Computed values

r2SCAN run on SnGe (F-43m) finished: volume = 29 Å³ per atom